[a collision-limit estimate on ωB97M-V//PBE0-D3(BJ)] the gas-phase reaction Ca(dmae)2 → Ca(dmae) + dmae, dmae: 2-dimethylaminoethoxo (remark: not checked against measurements): log10 k∞ (s⁻¹), upper bound, 200 °C = -30.7, log10 k∞ (s⁻¹), upper bound, 300 °C = -21.7, log10 k∞ (s⁻¹), upper bound, 400 °C = -15.3
[DFT (r2SCAN)] 3C-SiC [F-43m], Ga atom occupying a Si lattice site (remark: this charge state isn't settled): shortest Ga–C separation, defect charge 0 = 1.94 angstrom, Δr(Ga) from the lattice site, q = 0 = 0.17 angstrom
[rev-vdW-DF2] adlayer of EtCp on Si-terminated NiSi2(111), 1.15 nm² cell: work function Φ at 0.9 nm⁻² = 4.17 eV, mean Bader partial charge summed over each adsorbate, at 0.9 adsorbates per square nanometer = -1.53 e, work function Φ at 1.7 nm⁻² = 4.03 eV, mean Bader partial charge summed over each adsorbate, at 1.7 adsorbates per square nanometer = -1.56 e, work function Φ at 2.6 nm⁻² = 4.06 eV, mean Bader partial charge summed over each adsorbate, at 2.6 adsorbates per square nanometer = -0.90 e
[LAK on r2SCAN geometries] low-density amorphous InGaZnO4 (5.53 g/cm³), In atom (neighbours O at 2.06, 2.07, 2.13, 2.20 and 2.40 Å; nearest metal Ga at 3.14 Å; 5.38 Å from the defect) at an O vacancy holding one H (charge 0; as H on metal; the missing O was bonded to 1 In, 1 Ga and 2 Zn; nearest metals Ga at 1.9 Å, Zn at 2.0 Å, In at 2.2 Å, Zn at 2.7 Å and Ga at 3.5 Å) (remark: not checked against measurements; a learned potential made the glass; it may ionize in a larger cell; the isotropic part lacks core polarization; this form is never the stable one in HSE06): isotropic hyperfine constant A_iso of ¹¹⁵In = 137 MHz, weakest principal hyperfine coupling to the indium-115 nucleus = 136 MHz, ¹¹⁵In A-tensor principal value (middle by absolute value) = 136 MHz, A_max(¹¹⁵In) (hyperfine principal value of largest magnitude) = 141 MHz
[ωB97M-V//r2SCAN+rVV10] amorphous SiO2 with 4.1 OH/nm², reaction C2F3O2* + H* → CF3COOH at a full inhibitor layer of CF3COOH (bound by CF3COOH + OH* → C2O2F3* + H2O; 3.4 per nm²), 1.45 nm² cell (remark: r2SCAN+rVV10 missed its lab check on layers' densities and losses; one patch of a glass that a learned potential made; the slab has a lower form): reaction energy to the separated products = 1.44 eV
[vdW-DF2] SiMe3(OH) adsorbed on Ru(0001), with a full layer of H in fcc hollows, coverage 0.99 per nm², intact (remark: not checked against measurements): adsorbate binding energy Eb (more negative = stronger binding) = -0.37 eV
[scalar-relativistic r2SCAN] free pair of neutral silicon and scandium atoms, lowest electronic state found: HOMO energy at 0.45 Å = -2.50 eV, HOMO energy at 0.5 Å = -2.89 eV, HOMO energy at 0.6 Å = -3.34 eV, HOMO energy at 0.7 Å = -3.46 eV, HOMO energy at 0.8 Å = -3.88 eV, HOMO energy at 0.9 Å = -3.35 eV
[DFT (r2SCAN)] S at the coincidence interface of Mo(110) with N-terminated TiN(111), most stable site, one solute atom per 0.98 nm², matched at 14:13 surface cells, rotated by 0.8°, TiN strained by 0.2% and -2.7% (remark: an idealized interface, with no sites tried inside the TiN): solute-to-nearest-Mo distance for the S solute = 2.32 angstrom, solute-to-nearest-N distance for the S solute = 2.66 angstrom, QTAIM charge of the S solute = -0.99 e, Voronoi polyhedral volume of the S solute atom = 14.4 Å^3
[hybrid DFT (HSE06)] zinc-blende InAs [F-43m], B on As's site (remark: a further charge may be stable; this method missed its lab check): highest thermodynamically stable charge state = 0.00 e
[PBE0-D3(BJ)] gaseous [Hf(SH)4]2: d_min(Hf-S), central atom to ligand = 2.413 angstrom, max. Hf-S bond length (central atom to ligand) = 2.836 angstrom, central Hf atomic charge from intrinsic atomic orbitals = 1.04 e, atoms-in-molecules (AIM) charge of the central Hf atom = 2.26 e, interatomic distance between the two central atoms = 3.492 angstrom
[detailed balance with unit sticking on r2SCAN+rVV10//rev-vdW-DF2] CH2NH_ads on cobalt (0001) (remark: the same calculation in rev-vdW-DF2 missed its lab check on binding energies): log10 k_des(200 °C) in s⁻¹ = -0.2, log10 k_des(300 °C) in s⁻¹ = 2.9, log10 k_des(400 °C) in s⁻¹ = 5.0
[r2SCAN+rVV10] acetic acid adsorbed on Si(100)-(2×1), with one H on each dimer atom, coverage 0.85 per nm², intact (remark: at best metastable, as a reacted form is lower in r2SCAN+rVV10): energy cost of deforming the surface to its adsorbed geometry = 0.01 eV, ΔE_def of the adsorbate = 0.01 eV, interaction energy of adsorbate and substrate frozen in their adsorbed geometries = -0.38 eV, nonlocal dispersion contribution to the adsorption energy = -0.21 eV
[transition-state theory with Eckart tunneling on ωB97M-V//ωB97X-D3(BJ)] gas-phase silylation Pt(CH3)3Cp + SiH4 → Pt(SiH3)(CH3)3 + CpH (remark: not checked against measurements): log10 of the high-pressure-limit rate constant (cm³ molecule⁻¹ s⁻¹) at 100 °C = -34.4, log10 of the high-pressure-limit rate constant (cm³ molecule⁻¹ s⁻¹) at 200 °C = -30.2, log10 of the high-pressure-limit rate constant (cm³ molecule⁻¹ s⁻¹) at 300 °C = -27.4, log10 of the high-pressure-limit rate constant (cm³ molecule⁻¹ s⁻¹) at 400 °C = -25.4
[DFT (r2SCAN)] anatase (TiO2), Cr atom occupying a Ti lattice site: μ_Cr in the PAW sphere at defect charge state q = -1 = 2.56 Bohr magnetons
[B2GP-PLYP-D3(BJ)//ωB97X-D3(BJ)] the gas-phase dissociative ionization e⁻ + GeMe3(NHtBu) → GeMe3⁺ + NHtBu + 2 e⁻ (remark: not checked against measurements): 0 K thermochemical threshold energy = 9.82 eV
[rev-vdW-DF2] reaction Ti(CH3CH(CH3)OH)(CH3CH(CH3)O)N* → Ti(CH3CH(CH3)O)N* + CH3CH(CH3)OH* on N/Ti-terminated TiN(100) (remark: this method missed its lab check; the top lies below the separated reactants or products): ETS − EIS, with the adsorbed reactant as initial state = 0.75 eV